Calculations on breakdown of CH3OH already adsorbed on Al/Ni-terminated NiAl(110) into CH3* and OH* with harmonic transition-state theory on RPBE//rev-vdW-DF2 (remark: a structure isn't fully relaxed) yield a log10 of the forward rate constant in s⁻¹ (200 °C) of 0.6, a log10 of the forward rate constant in s⁻¹ (300 °C) of 3.0, a log10 of the forward rate constant in s⁻¹ (400 °C) of 4.7, a log10 of the backward rate constant in s⁻¹ (300 °C, per site at unit coverages) of 1.8 and a log10 of the reaction probability per collision from the gas (300 °C) of -11.6.
With harmonic transition-state theory on rev-vdW-DF2, we obtain for the reaction Mo(CH2CHCH2)* + O* → Mo(CH2CCH2)* + OH* on Mo(111) (remark: this method missed its lab check on barriers) a log10 of the forward rate constant in s⁻¹ (200 °C, per site at unit coverages) of 0.9, a log10 of the forward rate constant in s⁻¹ (300 °C, per site at unit coverages) of 3.0, a log10 of the forward rate constant in s⁻¹ (400 °C, per site at unit coverages) of 4.4 and a log10 of the backward rate constant in s⁻¹ (300 °C, per site at unit coverages) of 7.8.
Calculations on HBr* → Br* + H* on Si-terminated tetragonal WSi2(112) with harmonic transition-state theory on rev-vdW-DF2 (remark: this method missed its lab check on barriers) yield a log10 of the forward rate constant in s⁻¹ (200 °C) of 12.3, a log10 of the forward rate constant in s⁻¹ (300 °C) of 12.2, a log10 of the forward rate constant in s⁻¹ (400 °C) of 12.2, a log10 of the backward rate constant in s⁻¹ (300 °C, per site at unit coverages) of -3.1 and a log10 of the reaction probability per collision from the gas (300 °C) of -0.2.
Calculations on the splitting of SiCl3OCH(CH3)2* into CH3CH(CH3)O* and SiCl3* on the C54-TiSi2(111) surface with silicon as the outermost layer with harmonic transition-state theory on optB88-vdW//rev-vdW-DF2 (remark: the same calculation in rev-vdW-DF2 missed its lab check on barriers; only an estimate, as no saddle converged) yield a log10 of the forward rate constant in s⁻¹ (200 °C) of -1.6, a log10 of the forward rate constant in s⁻¹ (300 °C) of 0.6, a log10 of the forward rate constant in s⁻¹ (400 °C) of 2.2, a log10 of the backward rate constant in s⁻¹ (300 °C, per site at unit coverages) of -2.3 and a log10 of the reaction probability per collision from the gas (300 °C) of -10.7.
With harmonic transition-state theory on RPBE//rev-vdW-DF2, we obtain for the reaction CHCCH* → CHC* + CH* on Si-terminated CoSi2(111) a log10 of the forward rate constant in s⁻¹ (200 °C) of -1.1, a log10 of the forward rate constant in s⁻¹ (300 °C) of 1.3, a log10 of the forward rate constant in s⁻¹ (400 °C) of 3.0 and a log10 of the backward rate constant in s⁻¹ (300 °C, per site at unit coverages) of 10.3.
With harmonic transition-state theory on optB88-vdW//rev-vdW-DF2, we obtain for splitting of chemisorbed Si3H8 into adsorbed SiH3SiHSiH3 and a hydrogen adatom on Si-terminated NbSi2(10-12) (remark: the same calculation in rev-vdW-DF2 missed its lab check on barriers; it probably has a faster way to split) a log10 of the forward rate constant in s⁻¹ (200 °C) of 10.9, a log10 of the forward rate constant in s⁻¹ (300 °C) of 11.3, a log10 of the forward rate constant in s⁻¹ (400 °C) of 11.6, a log10 of the backward rate constant in s⁻¹ (300 °C, per site at unit coverages) of 3.9 and a log10 of the reaction probability per collision from the gas (300 °C) of 0.0.
Calculations on the decomposition of surface-bound CCH2CH2CCCH2CHC to surface-bound CCH2CH2CCCHCHC and hydrogen adatom on Ir(111) with harmonic transition-state theory on RPBE//rev-vdW-DF2 yield a log10 of the forward rate constant in s⁻¹ (200 °C) of 3.2, a log10 of the forward rate constant in s⁻¹ (300 °C) of 5.0, a log10 of the forward rate constant in s⁻¹ (400 °C) of 6.3 and a log10 of the backward rate constant in s⁻¹ (300 °C, per site at unit coverages) of 3.5.
With harmonic transition-state theory on RPBE//rev-vdW-DF2, we obtain for cyclo[C(CH2CH3)CH2CH2CH2CH]* → cyclo[C(CH2CH3)CH2CH2CHCH]* + H* on Rh(211) a log10 of the forward rate constant in s⁻¹ (200 °C) of 10.4, a log10 of the forward rate constant in s⁻¹ (300 °C) of 10.9, a log10 of the forward rate constant in s⁻¹ (400 °C) of 11.3, a log10 of the backward rate constant in s⁻¹ (300 °C, per site at unit coverages) of 8.1 and a log10 of the reaction probability per collision from the gas (300 °C) of -2.9.
Calculations on the decomposition of surface-bound CH2C(O)CH2O to surface-bound CH2C(CH2)O and oxygen adatom on Cu(111) with harmonic transition-state theory on optB88-vdW//rev-vdW-DF2 (remark: the same calculation in rev-vdW-DF2 missed its lab check on barriers) yield a log10 of the forward rate constant in s⁻¹ (200 °C) of 3.1, a log10 of the forward rate constant in s⁻¹ (300 °C) of 4.8, a log10 of the forward rate constant in s⁻¹ (400 °C) of 6.1 and a log10 of the backward rate constant in s⁻¹ (300 °C, per site at unit coverages) of 7.0.
With harmonic transition-state theory on rev-vdW-DF2, we obtain for the reaction Al(CH3CH(CH2)CH3)* + H* → Al* + CH3CH(CH3)CH3* on Al-terminated Al3Ta(110) (remark: this method missed its lab check on barriers; a lower minimum lies just before the saddle) a log10 of the forward rate constant in s⁻¹ (200 °C, per site at unit coverages) of -0.9, a log10 of the forward rate constant in s⁻¹ (300 °C, per site at unit coverages) of 1.5 and a log10 of the forward rate constant in s⁻¹ (400 °C, per site at unit coverages) of 3.2.
Calculations on CH3CH2CH2_ad → CH3CHCH2_ad + H_ad on RhSi(011) (MnP-type, Si-terminated, axes b < a < c) with harmonic transition-state theory on rev-vdW-DF2 (remark: this method missed its lab check on barriers) yield a log10 of the forward rate constant in s⁻¹ (200 °C) of 2.0, a log10 of the forward rate constant in s⁻¹ (300 °C) of 4.0, a log10 of the forward rate constant in s⁻¹ (400 °C) of 5.5 and a log10 of the backward rate constant in s⁻¹ (300 °C, per site at unit coverages) of 9.1.
Calculations on the reaction Al(hfac)(CH3)2* → Al(hfac)(CH3)* + CH3* on Ru(0001) (hfac: hexafluoroacetylacetonate) with harmonic transition-state theory on rev-vdW-DF2 (remark: this method missed its lab check on barriers) yield a log10 of the forward rate constant in s⁻¹ (200 °C) of 12.1, a log10 of the forward rate constant in s⁻¹ (300 °C) of 12.2, a log10 of the forward rate constant in s⁻¹ (400 °C) of 12.3, a log10 of the backward rate constant in s⁻¹ (300 °C, per site at unit coverages) of 3.8 and a log10 of the reaction probability per collision from the gas (300 °C) of 0.0.
With harmonic transition-state theory on rev-vdW-DF2, we obtain for TiBr* dissociation to Ti* + Br* at the N/Ti-terminated TiN(100) surface (remark: this method missed its lab check on barriers) a log10 of the forward rate constant in s⁻¹ (200 °C) of 2.1, a log10 of the forward rate constant in s⁻¹ (300 °C) of 3.9, a log10 of the forward rate constant in s⁻¹ (400 °C) of 5.2 and a log10 of the backward rate constant in s⁻¹ (300 °C, per site at unit coverages) of 12.8.
With harmonic transition-state theory on RPBE//rev-vdW-DF2, we obtain for *RhCl(CO) → *Rh(CO) + *Cl on the Al/Rh-terminated RhAl(110) facet a log10 of the forward rate constant in s⁻¹ (200 °C) of 6.6, a log10 of the forward rate constant in s⁻¹ (300 °C) of 7.7, a log10 of the forward rate constant in s⁻¹ (400 °C) of 8.4 and a log10 of the backward rate constant in s⁻¹ (300 °C, per site at unit coverages) of 9.4.
With harmonic transition-state theory on RPBE//rev-vdW-DF2, we obtain for the reaction CNH2* → NH2* + C* on Ni/Si-terminated NiSi(010) (axes b < a < c) a log10 of the forward rate constant in s⁻¹ (200 °C) of 3.5, a log10 of the forward rate constant in s⁻¹ (300 °C) of 5.2, a log10 of the forward rate constant in s⁻¹ (400 °C) of 6.5 and a log10 of the backward rate constant in s⁻¹ (300 °C, per site at unit coverages) of 2.5.
With harmonic transition-state theory on RPBE//rev-vdW-DF2, we obtain for cyclo[CH2CH2CH2CHCH]* to cyclo[CH2CH2CHCHCH]* + H* over Ni-terminated δ-Ni2Si(100) (axes b < a < c) a log10 of the forward rate constant in s⁻¹ (200 °C) of 3.7, a log10 of the forward rate constant in s⁻¹ (300 °C) of 5.4, a log10 of the forward rate constant in s⁻¹ (400 °C) of 6.6, a log10 of the backward rate constant in s⁻¹ (300 °C, per site at unit coverages) of 8.9 and a log10 of the reaction probability per collision from the gas (300 °C) of -7.9.
With harmonic transition-state theory on RPBE//rev-vdW-DF2, we obtain for the reaction Ta((CH3)3CN)N* → TaN* + (CH3)3CN* on N-terminated ε-TaN(10-11) (remark: no saddle, and the path may rise further) a log10 of the forward rate constant in s⁻¹ (200 °C) of -4.2, a log10 of the forward rate constant in s⁻¹ (300 °C) of -1.4, a log10 of the forward rate constant in s⁻¹ (400 °C) of 0.6 and a log10 of the backward rate constant in s⁻¹ (300 °C, per site at unit coverages) of -1.8.
Calculations on the reaction CoH(PF3)3* → CoH(PF3)2* + PF3* on Co/Si-terminated CoSi(100) with harmonic transition-state theory on rev-vdW-DF2 (remark: this method missed its lab check on barriers) yield a log10 of the forward rate constant in s⁻¹ (200 °C) of 9.1, a log10 of the forward rate constant in s⁻¹ (300 °C) of 9.7, a log10 of the forward rate constant in s⁻¹ (400 °C) of 10.1 and a log10 of the backward rate constant in s⁻¹ (300 °C, per site at unit coverages) of -2.1.
Calculations on the reaction CH3CCH* → CH2CCH* + H* on Al/Ir-terminated IrAl(110) with harmonic transition-state theory on optB88-vdW//rev-vdW-DF2 (remark: the same calculation in rev-vdW-DF2 missed its lab check on barriers) yield a log10 of the forward rate constant in s⁻¹ (200 °C) of 1.0, a log10 of the forward rate constant in s⁻¹ (300 °C) of 3.1, a log10 of the forward rate constant in s⁻¹ (400 °C) of 4.5, a log10 of the backward rate constant in s⁻¹ (300 °C, per site at unit coverages) of 3.1 and a log10 of the reaction probability per collision from the gas (300 °C) of 0.0.
Calculations on Al(C2H5)Br(ads) → AlBr(ads) + C2H5(ads) on γ-TiAl(110) with Al termination with harmonic transition-state theory on optB88-vdW//rev-vdW-DF2 (remark: the same calculation in rev-vdW-DF2 missed its lab check on barriers) yield a log10 of the forward rate constant in s⁻¹ (200 °C) of 8.0, a log10 of the forward rate constant in s⁻¹ (300 °C) of 8.7, a log10 of the forward rate constant in s⁻¹ (400 °C) of 9.2 and a log10 of the backward rate constant in s⁻¹ (300 °C, per site at unit coverages) of 11.4.
Calculations on the reaction HCN* → CN* + H* on Si-terminated Mo3Si(110) with harmonic transition-state theory on RPBE//rev-vdW-DF2 yield a log10 of the forward rate constant in s⁻¹ (200 °C) of 6.4, a log10 of the forward rate constant in s⁻¹ (300 °C) of 7.7, a log10 of the forward rate constant in s⁻¹ (400 °C) of 8.6, a log10 of the backward rate constant in s⁻¹ (300 °C, per site at unit coverages) of 11.9 and a log10 of the reaction probability per collision from the gas (300 °C) of -4.2.
With harmonic transition-state theory on r2SCAN+rVV10//rev-vdW-DF2, we obtain for the reaction SiFCH3* → CH3* + SiF* on Si-terminated NiSi2(111) (remark: the same calculation in rev-vdW-DF2 missed its lab check on barriers) a log10 of the forward rate constant in s⁻¹ (200 °C) of -0.3, a log10 of the forward rate constant in s⁻¹ (300 °C) of 1.9, a log10 of the forward rate constant in s⁻¹ (400 °C) of 3.5 and a log10 of the backward rate constant in s⁻¹ (300 °C, per site at unit coverages) of 0.5.
With harmonic transition-state theory on optB88-vdW//rev-vdW-DF2, we obtain for *AlBrCl3 → *AlCl3 + *Br on the Al/Sc-terminated Al3Sc(111) facet (remark: the same calculation in rev-vdW-DF2 missed its lab check on barriers) a log10 of the forward rate constant in s⁻¹ (200 °C) of 9.8, a log10 of the forward rate constant in s⁻¹ (300 °C) of 10.2, a log10 of the forward rate constant in s⁻¹ (400 °C) of 10.5 and a log10 of the backward rate constant in s⁻¹ (300 °C, per site at unit coverages) of 4.4.
With harmonic transition-state theory on r2SCAN+rVV10//rev-vdW-DF2, we obtain for the reaction CN* → C* + N* on Al-terminated θ-CuAl2(001) (remark: the same calculation in rev-vdW-DF2 missed its lab check on barriers; the surface itself rearranges) a log10 of the forward rate constant in s⁻¹ (200 °C) of -4.6, a log10 of the forward rate constant in s⁻¹ (300 °C) of -1.7, a log10 of the forward rate constant in s⁻¹ (400 °C) of 0.4 and a log10 of the backward rate constant in s⁻¹ (300 °C, per site at unit coverages) of -6.6.
With harmonic transition-state theory on rev-vdW-DF2, we obtain for the decomposition of surface-bound CHNH2 to surface-bound CNH2 and hydrogen adatom on Ni(111) (remark: this method missed its lab check on barriers) a log10 of the forward rate constant in s⁻¹ (200 °C) of 13.0, a log10 of the forward rate constant in s⁻¹ (300 °C) of 13.1, a log10 of the forward rate constant in s⁻¹ (400 °C) of 13.1 and a log10 of the backward rate constant in s⁻¹ (300 °C, per site at unit coverages) of 5.0.
Calculations on the elementary step cyclo[CH(SiCl3)CHCHCHCH]* → C5H5* + SiCl3* on hexagonal MoSi2(10-11) (Si termination) with harmonic transition-state theory on rev-vdW-DF2 (remark: this method missed its lab check on barriers) yield a log10 of the forward rate constant in s⁻¹ (200 °C) of -5.4, a log10 of the forward rate constant in s⁻¹ (300 °C) of -2.0, a log10 of the forward rate constant in s⁻¹ (400 °C) of 0.4, a log10 of the backward rate constant in s⁻¹ (300 °C, per site at unit coverages) of -1.0 and a log10 of the reaction probability per collision from the gas (300 °C) of -9.1.